DFT results

## iPrOH adsorbed on bare Mo(110), non-dissociative adsorption, θ = 0.89 nm⁻²
vdW-DF2 results
shortest adsorbate–surface O–Mo distance: 2.48 Å